First-principles data

formula  space group  method  volume [Å³ per atom]
BaAgO2  Cmcm  r2SCAN  18
FrNa2F3  I4/mmm  r2SCAN  18
Ta5Ir4Pd  P4/mmm  r2SCAN  16
CaBi2HfO6  R3  r2SCAN  15